{"compound": "Mg2Pb2SSe3", "space_group": "P3m1", "system": "on the lattice of Mg2Hg2SSe3", "method": "HSE06", "average nearest-neighbor distance ⟨d_NN⟩ [angstrom]": 2.504, "mean distance d_avg of the 4 nearest atoms from the Pb site [angstrom]": 2.760}
{"compound": "Mg2Cu", "space_group": "P63/mmc", "system": "on the lattice of Mg2Pd", "method": "r2SCAN", "average nearest-neighbor distance ⟨d_NN⟩ [angstrom]": 2.718, "mean distance d_avg of the 11 nearest atoms from the Cu site [angstrom]": 2.882}
{"compound": "TaVTiS6", "space_group": "P3m1", "system": "fixed TiSnTaS6 cell", "method": "rVV10", "average nearest-neighbor distance ⟨d_NN⟩ [angstrom]": 2.479, "mean distance d_avg of the 6 nearest atoms from the V site [angstrom]": 2.444}
{"compound": "In6As5N", "space_group": "P31m", "system": "+1% biaxial strain parallel to (10-10), zero out-of-plane strain", "method": "r2SCAN", "average nearest-neighbor distance ⟨d_NN⟩ [angstrom]": 2.457, "minimum first-shell distance around As [angstrom]": 2.614, "maximum first-shell As–neighbour separation r_max [angstrom]": 2.718}
{"compound": "4H-SnS2", "space_group": "P63mc", "system": "+3.38% shear strain between [1-100] and [0001]", "method": "r2SCAN+D3(BJ)", "average nearest-neighbor distance ⟨d_NN⟩ [angstrom]": 2.565, "minimum first-shell distance around Sn [angstrom]": 2.563, "maximum first-shell Sn–neighbour separation r_max [angstrom]": 2.574}
{"compound": "Ba2LaTaO6", "space_group": "R-3", "system": "+2.4% uniaxial strain along [1-100], other dimensions held", "method": "HSE06", "average nearest-neighbor distance ⟨d_NN⟩ [angstrom]": 2.197, "minimum first-shell distance around Ba [angstrom]": 2.756, "maximum first-shell Ba–neighbour separation r_max [angstrom]": 2.792}
{"compound": "MgCs2H4", "space_group": "I4/mmm", "system": "+1.6% strain along [100], no Poisson relaxation", "method": "HSE06", "average nearest-neighbor distance ⟨d_NN⟩ [angstrom]": 2.319, "minimum first-shell distance around Mg [angstrom]": 1.941, "maximum first-shell Mg–neighbour separation r_max [angstrom]": 2.185}
{"compound": "PtIrMg4Si2", "space_group": "P-6m2", "system": "fixed Mg4IrPtAl2 cell", "method": "r2SCAN", "average nearest-neighbor distance ⟨d_NN⟩ [angstrom]": 2.663, "mean distance d_avg of the 3 nearest atoms from the Si site [angstrom]": 2.497}
{"compound": "PdRb2O2", "space_group": "Cmc2_1", "system": "fixed K2PdO2 cell", "method": "r2SCAN", "average nearest-neighbor distance ⟨d_NN⟩ [angstrom]": 2.280, "average distance from the Rb site to the atoms in its nearest-neighbour shell [angstrom]": 2.679}
{"compound": "Nb4Ta", "space_group": "I4/mmm", "system": "fixed TaMo4 cell", "method": "r2SCAN", "average nearest-neighbor distance ⟨d_NN⟩ [angstrom]": 2.747, "average distance from the Nb site to the atoms in its nearest-neighbour shell [angstrom]": 2.868}
{"compound": "Sc4Ba3O9", "space_group": "R3", "system": "fixed Ba3Y4O9 cell", "method": "PBEsol", "average nearest-neighbor distance ⟨d_NN⟩ [angstrom]": 2.239, "mean distance d_avg of the 6 nearest atoms from the Sc site [angstrom]": 2.241}
{"compound": "Ge3SiO8", "space_group": "Immm", "system": "fixed Sn3SiO8 cell", "method": "r2SCAN", "average nearest-neighbor distance ⟨d_NN⟩ [angstrom]": 1.941, "mean distance d_avg of the 6 nearest atoms from the Ge site [angstrom]": 2.015}
{"compound": "AlB2-type ZrB2", "system": "+4.5% shear, axes [0001] and [1-100]", "method": "r2SCAN", "average nearest-neighbor distance ⟨d_NN⟩ [angstrom]": 2.050, "minimum first-shell distance around B [angstrom]": 1.828, "maximum first-shell B–neighbour separation r_max [angstrom]": 1.829}
{"compound": "AlInN2", "space_group": "Pmn2_1", "system": "+1.6% strain along [010], no Poisson relaxation", "method": "r2SCAN", "average nearest-neighbor distance ⟨d_NN⟩ [angstrom]": 1.958, "minimum first-shell distance around N [angstrom]": 1.880, "maximum first-shell N–neighbour separation r_max [angstrom]": 2.193}
{"compound": "Ga2Al2N3P", "space_group": "Cmm2", "system": "+1.5% biaxial strain in the (001) plane, other dimensions held", "method": "r2SCAN", "average nearest-neighbor distance ⟨d_NN⟩ [angstrom]": 2.013, "minimum first-shell distance around P [angstrom]": 2.213, "maximum first-shell P–neighbour separation r_max [angstrom]": 2.244}
{"compound": "CdSrRb2Cl6", "space_group": "Fm-3m", "system": "fixed Cs2SrCdCl6 cell", "method": "r2SCAN", "average nearest-neighbor distance ⟨d_NN⟩ [angstrom]": 2.890, "mean distance d_avg of the 12 nearest atoms from the Rb site [angstrom]": 3.859}
{"compound": "NaBrF2", "space_group": "P6_3/mmc", "system": "fixed NaClF2 cell", "method": "r2SCAN", "average nearest-neighbor distance ⟨d_NN⟩ [angstrom]": 2.055, "mean distance d_avg of the 2 nearest atoms from the Br site [angstrom]": 1.973}
{"compound": "Ca5Se4Te", "space_group": "I4/m", "system": "-3% biaxial strain parallel to (001), zero out-of-plane strain", "method": "r2SCAN", "average nearest-neighbor distance ⟨d_NN⟩ [angstrom]": 2.871, "minimum first-shell distance around Te [angstrom]": 3.022, "maximum first-shell Te–neighbour separation r_max [angstrom]": 3.026}
{"compound": "hexagonal SnFe3", "system": "+2.4% biaxial strain parallel to (0001), zero out-of-plane strain", "method": "r2SCAN", "average nearest-neighbor distance ⟨d_NN⟩ [angstrom]": 2.574, "minimum first-shell distance around Sn [angstrom]": 2.813, "maximum first-shell Sn–neighbour separation r_max [angstrom]": 2.824}
{"compound": "Al3InAs2SbP", "space_group": "Pm", "system": "fixed InGa3As2SbP cell", "method": "r2SCAN", "average nearest-neighbor distance ⟨d_NN⟩ [angstrom]": 2.470, "mean distance d_avg of the 4 nearest atoms from the Al site [angstrom]": 2.509}
{"compound": "AlKS3", "space_group": "Cmc2_1", "system": "fixed KTlS3 cell", "method": "PBEsol", "average nearest-neighbor distance ⟨d_NN⟩ [angstrom]": 2.439, "mean distance d_avg of the 2 nearest atoms from the Al site [angstrom]": 2.293}
{"compound": "InAlPBi", "space_group": "P222_1", "system": "fixed InAlPSb cell", "method": "r2SCAN", "average nearest-neighbor distance ⟨d_NN⟩ [angstrom]": 2.518, "mean distance d_avg of the 4 nearest atoms from the Bi site [angstrom]": 2.732}
{"compound": "Cr2NbTa3", "space_group": "P4/mmm", "system": "fixed Ta3NbMo2 cell", "method": "r2SCAN", "average nearest-neighbor distance ⟨d_NN⟩ [angstrom]": 2.766, "mean distance d_avg of the 8 nearest atoms from the Cr site [angstrom]": 2.749}
{"compound": "Al3NiAg2", "space_group": "P4/mmm", "system": "fixed Rh2NiAl3 cell", "method": "r2SCAN", "average nearest-neighbor distance ⟨d_NN⟩ [angstrom]": 2.520, "mean distance d_avg of the 14 nearest atoms from the Ag site [angstrom]": 2.757}
{"compound": "PtFeF6", "space_group": "R-3", "system": "fixed CuPtF6 cell", "method": "r2SCAN", "remark": "doubtful: two programs disagree under PBEsol", "average nearest-neighbor distance ⟨d_NN⟩ [angstrom]": 1.956}
{"compound": "HfAgGa2", "space_group": "P4/mmm", "system": "on the lattice of NbAgGa2", "method": "r2SCAN", "average nearest-neighbor distance ⟨d_NN⟩ [angstrom]": 2.801, "mean distance d_avg of the 12 nearest atoms from the Hf site [angstrom]": 2.842}
{"compound": "Ga3Sc5N8", "space_group": "Immm", "system": "fixed Sc5Al3N8 cell", "method": "HSE06", "average nearest-neighbor distance ⟨d_NN⟩ [angstrom]": 2.119, "mean distance d_avg of the 6 nearest atoms from the Ga site [angstrom]": 2.161}
{"compound": "YScSi2", "space_group": "Amm2", "system": "on the lattice of YScGe2", "method": "r2SCAN", "average nearest-neighbor distance ⟨d_NN⟩ [angstrom]": 2.712, "mean distance d_avg of the 9 nearest atoms from the Si site [angstrom]": 2.864}
{"compound": "Cr2V", "space_group": "Fd-3m", "system": "fixed NbCr2 cell", "method": "PBEsol", "average nearest-neighbor distance ⟨d_NN⟩ [angstrom]": 2.569, "mean distance d_avg of the 16 nearest atoms from the V site [angstrom]": 2.880}
{"compound": "AuLaAs", "space_group": "P6_3/mmc", "system": "fixed LaPdAs cell", "method": "r2SCAN", "average nearest-neighbor distance ⟨d_NN⟩ [angstrom]": 2.775, "mean distance d_avg of the 3 nearest atoms from the Au site [angstrom]": 2.544}
{"compound": "AlGa5P6", "space_group": "P31m", "system": "fixed Ga5AlAs6 cell", "method": "r2SCAN", "average nearest-neighbor distance ⟨d_NN⟩ [angstrom]": 2.450, "mean distance d_avg of the 4 nearest atoms from the P site [angstrom]": 2.455}
{"compound": "LiFeF6", "space_group": "R-3", "system": "on the lattice of LiOsF6", "method": "HSE06", "average nearest-neighbor distance ⟨d_NN⟩ [angstrom]": 1.789, "mean distance d_avg of the 6 nearest atoms from the Fe site [angstrom]": 1.742}